First-principles data

As$_5$SeY$_6$ (10$\bar{1}$) surface (C2/m, #12); r2SCAN; work function 3.37 eV
CrO2 (Pnma), (101) surface; r2SCAN; work function 6.41 eV
ZrMn6GaSi5 (P-6m2); r2SCAN; shear modulus 126 GPa; Young's modulus 301 GPa
Cu$_2$Y$_2$Zn (Immm, #71); r2SCAN; shear modulus 25 GPa; Young's modulus 69 GPa